With r2SCAN+rVV10, we obtain for the (100) surface of CoPt₃Ni₂ intermetallic (No. 12) (19.4 Å slab) an average DOS within approximately ±0.2 eV of the Fermi level of 0.898 states/eV per atom, a spin polarization P close to the Fermi level of -58.71 % and a maximum spin magnetic moment on a single atom of 2.183 μB. Calculations on the (110) surface of Ag₃Cu₇ intermetallic (No. 99) (5.8 Å slab) with r2SCAN+SOC (remark: doubtful) yield an average DOS within approximately ±0.2 eV of the Fermi level of 0.268 states/eV per atom. With r²SCAN, we obtain for the (100) surface of FeCuAl intermetallic (No. 129) (5.8 Å slab) an average DOS within approximately ±0.2 eV of the Fermi level of 0.391 states/eV per atom, a spin polarization P close to the Fermi level of -20.38 % and a maximum spin magnetic moment on a single atom of 3.019 μB. With r²SCAN, we obtain for the (10-10) surface of Ca2Mg3Zn (P63/mmc) (5.3 Å film) an average DOS within approximately ±0.2 eV of the Fermi level of 0.803 states/eV per atom. With optB88-vdW, we obtain for TaAu₅ intermetallic (No. 189) an average DOS within approximately ±0.2 eV of the Fermi level of 0.382 states/eV per atom. Calculations on the (100) surface of Ti₂RuCoSi₂ (titanium ruthenium cobalt silicide) (No. 31) (7.6 Å slab) with r²SCAN yield an average DOS within approximately ±0.2 eV of the Fermi level of 0.760 states/eV per atom. With GGA-PBEsol, we obtain for the (001) surface of Rh₅CuAl₆ intermetallic (No. 71) (19.1 Å slab) an average DOS within approximately ±0.2 eV of the Fermi level of 0.352 states/eV per atom. With HSE06, we obtain for the (001) surface of AsAuTe (No. 14) (12.9 Å slab) an average DOS within approximately ±0.2 eV of the Fermi level of 0.226 states/eV per atom. Calculations on the (010) surface of GdRu₂B₂ (gadolinium ruthenium boride) (No. 70) (8.9 Å slab) with optPBE-vdW yield an average DOS within approximately ±0.2 eV of the Fermi level of 0.593 states/eV per atom, a spin polarization P close to the Fermi level of -3.50 % and a maximum spin magnetic moment on a single atom of 6.754 μB. With optB88-vdW, we obtain for TaWGe (tantalum tungsten germanide) (No. 189) an average DOS within approximately ±0.2 eV of the Fermi level of 0.345 states/eV per atom. Calculations on the (010) surface of ZrPt₆Zn₅ intermetallic (No. 65) (12.0 Å slab) with HISS yield an average DOS within approximately ±0.2 eV of the Fermi level of 0.331 states/eV per atom. With vdW-DF3-opt1, we obtain for the (101̄0) surface of Sc₂ZrO (scandium zirconium oxide) (No. 194) (13.6 Å slab) an average DOS within approximately ±0.2 eV of the Fermi level of 0.988 states/eV per atom. Calculations on the (110) surface of Pt₄AuCu intermetallic (No. 123) (7.8 Å slab) with r²SCAN yield an average DOS within approximately ±0.2 eV of the Fermi level of 1.048 states/eV per atom. Calculations on the (0001) surface of Mn₂Ga₂Sn intermetallic (No. 164) (9.9 Å slab) with LDA yield an average DOS within approximately ±0.2 eV of the Fermi level of 0.844 states/eV per atom, a spin polarization P close to the Fermi level of -45.67 % and a maximum spin magnetic moment on a single atom of 2.543 μB. Calculations on the (112̄0) surface of BiC₂GaSc₄ (No. 187) (6.7 Å slab) with GGA-PBEsol yield an average DOS within approximately ±0.2 eV of the Fermi level of 0.381 states/eV per atom. Calculations on the (110) surface of MgNbCo₂ intermetallic (No. 225) (10.6 Å slab) with r²SCAN yield an average DOS within approximately ±0.2 eV of the Fermi level of 0.623 states/eV per atom, a spin polarization P close to the Fermi level of 23.73 % and a maximum spin magnetic moment on a single atom of 1.359 μB. Calculations on the (010) surface of Zr2Ta3Si4 (P21/c) (13.6 Å film) with vdW-DF3-opt1 yield an average DOS within approximately ±0.2 eV of the Fermi level of 0.496 states/eV per atom. With r²SCAN, we obtain for the (11-20) surface of SrMg2Zn2In2 (R-3m) (9.2 Å film) an average DOS within approximately ±0.2 eV of the Fermi level of 0.425 states/eV per atom. With optB88-vdW, we obtain for the (112̄0) surface of BaPdInGa intermetallic (No. 160) (8.9 Å slab) (remark: doubtful) an average DOS within approximately ±0.2 eV of the Fermi level of 0.586 states/eV per atom. Calculations on the (010) surface of ZrInSb₂ (zirconium indium antimonide) (No. 38) (4.0 Å slab) with HSE06 yield an average DOS within approximately ±0.2 eV of the Fermi level of 0.719 states/eV per atom. With HSE06, we obtain for RuFeSi (Cmcm) an average DOS within approximately ±0.2 eV of the Fermi level of 0.230 states/eV per atom, a spin polarization P close to the Fermi level of -3.66 % and a maximum spin magnetic moment on a single atom of 2.820 μB. With r2SCAN+SOC, we obtain for the (101̄0) surface of HfNiGa intermetallic (No. 189) (17.6 Å slab) an average DOS within approximately ±0.2 eV of the Fermi level of 0.443 states/eV per atom. Calculations on PtPd₃Au₂ intermetallic (No. 123) with HSE06 yield an average DOS within approximately ±0.2 eV of the Fermi level of 0.800 states/eV per atom. Calculations on the (110) surface of SrCa5Zn4 (P4/mmm) (10.4 Å film) with HSE06 (remark: doubtful) yield an average DOS within approximately ±0.2 eV of the Fermi level of 0.781 states/eV per atom.